Within r²SCAN, hexagonal yttrium hafnium nickel arsenide YHfNi2As2 [P6_3/mmc, #194] is found to have an unsigned quadrupole coupling constant (QCC) of As of 10.7 MHz and a highest-frequency As NQR line of 5.36 MHz.

Li2CuCl4 [C2/m] was studied in r2SCAN+U, where its unsigned quadrupole coupling constant (QCC) of Cu equals 82.8 MHz and its highest-frequency Cu NQR line equals 41.5 MHz.

orthorhombic Ti-Ni-Rh-Pd compound TiNiRhPd [Pmmm, #47] was studied in r²SCAN, where its unsigned quadrupole coupling constant (QCC) of Pd equals 81.7 MHz and its highest-frequency Pd NQR line equals 21.6 MHz.

Within r²SCAN, orthorhombic Ca-Zn-Sn compound Ca2Zn2Sn [Immm, #71] is found to have an unsigned quadrupole coupling constant (QCC) of Zn of 3.49 MHz, a highest-frequency Zn NQR line of 0.998 MHz, an electric field gradient Vzz at Sn of -2.59 ×10²¹ V/m² and an asymmetry parameter of the electric field gradient at Sn of 0.11.

hexagonal calcium bismuth antimonide Ca10Bi3Sb3 [P-62m, #189] was studied in r2SCAN+rVV10, where its unsigned quadrupole coupling constant (QCC) of Sb equals 63.8 MHz and its highest-frequency Sb NQR line equals 17.2 MHz.

hexagonal potassium niobium fluoride K3NbF8 [P6_3mc, #186] was studied in r²SCAN, where its unsigned quadrupole coupling constant (QCC) of Nb equals 39.6 MHz and its highest-frequency Nb NQR line equals 6.61 MHz.

orthorhombic Ta-Ga-Al compound Ta2GaAl [Cmcm, #63] was studied in r²SCAN, where its unsigned quadrupole coupling constant (QCC) of Ga equals 26.5 MHz, its highest-frequency Ga NQR line equals 14.3 MHz, its electric field gradient Vzz at Al equals 0.69 ×10²¹ V/m², its asymmetry parameter of the electric field gradient at Al equals 0.58, its unsigned quadrupole coupling constant (QCC) of Al equals 2.46 MHz and its highest-frequency Al NQR line equals 0.696 MHz.

Within r²SCAN, Ba3La2Ti2Nb2O15 [P-3m1] is found to have an unsigned quadrupole coupling constant (QCC) of Ti of 4.62 MHz, a highest-frequency Ti NQR line of 0.990 MHz, an electric field gradient Vzz at Nb of 8.91 ×10²¹ V/m², an asymmetry parameter of the electric field gradient at Nb of 0.00, an unsigned quadrupole coupling constant (QCC) of Nb of 69.0 MHz and a highest-frequency Nb NQR line of 11.5 MHz.

trigonal rubidium gallium uranium chloride RbGaUCl6 [P-31c, #163] was studied in r2SCAN+U, where its unsigned quadrupole coupling constant (QCC) of Ga equals 2.83 MHz, its highest-frequency Ga NQR line equals 1.42 MHz, its electric field gradient Vzz at Cl equals 3.43 ×10²¹ V/m², its asymmetry parameter of the electric field gradient at Cl equals 0.98, its unsigned quadrupole coupling constant (QCC) of Cl equals 6.78 MHz and its highest-frequency Cl NQR line equals 3.90 MHz.

Within r2SCAN+rVV10, RbLiThS3 [Cmcm] is found to have an unsigned quadrupole coupling constant (QCC) of Li of 0.056 MHz, a highest-frequency Li NQR line of 0.031 MHz, an electric field gradient Vzz at Th of 18.3 ×10²¹ V/m², an asymmetry parameter of the electric field gradient at Th of 0.97, an unsigned quadrupole coupling constant (QCC) of Th of 1379 MHz and a highest-frequency Th NQR line of 367 MHz.

rhombohedral magnesium nickel fluoride MgNi3F8 [R-3m, #166] was studied in r2SCAN+U+rVV10, where its unsigned quadrupole coupling constant (QCC) of Ni equals 1.52 MHz and its highest-frequency Ni NQR line equals 0.776 MHz.

Within r2SCAN+rVV10, tetragonal As1 Cl5 Rb2 [I4mm, #107] is found to have an unsigned quadrupole coupling constant (QCC) of As of 79.8 MHz and a highest-frequency As NQR line of 39.9 MHz.

Within r²SCAN, Mn2Ni5Al [Fmmm] is found to have an unsigned quadrupole coupling constant (QCC) of Al of 0.950 MHz and a highest-frequency Al NQR line of 0.285 MHz.

Within r2SCAN+U, monoclinic As1 Ca1 Co1 F1 O4 [C2/c, #15] is found to have an unsigned quadrupole coupling constant (QCC) of Co of 93.7 MHz, a highest-frequency Co NQR line of 19.3 MHz, an electric field gradient Vzz at As of 1.58 ×10²¹ V/m², an asymmetry parameter of the electric field gradient at As of 0.42, an unsigned quadrupole coupling constant (QCC) of As of 11.8 MHz and a highest-frequency As NQR line of 6.09 MHz.

trigonal calcium nickel copper phosphide Ca3Ni2Cu2P4 [P-3m1, #164] was studied in r²SCAN, where its unsigned quadrupole coupling constant (QCC) of Cu equals 54.2 MHz and its highest-frequency Cu NQR line equals 27.1 MHz.

tetragonal strontium nickel gallium germanide Sr2NiGa3Ge4 [P-4m2, #115] was studied in r²SCAN, where its unsigned quadrupole coupling constant (QCC) of Ni equals 6.19 MHz and its highest-frequency Ni NQR line equals 3.10 MHz.